Computed values

At the HSE06 level, Cr incorporated on the Zn sublattice in wurtzite ZnO (space group P63mc) (charge +1, spin 3/2, about Cs symmetry, nucleus: Zn with 4 O at 1.96 to 2.04 Å, 3.28 Å from the atom with the most spin, mean of 3 alike) shows a zinc-67 nuclear quadrupole coupling constant (NQCC) of 11.0 MHz, an electric field gradient asymmetry parameter of 0.28, a Voronoi spin population of the atom of 0.003 electrons, an integrated s spin density inside the atomic PAW sphere of 0.002 electrons and a p-projected spin magnetization within the atom's PAW sphere of 0.001 electrons.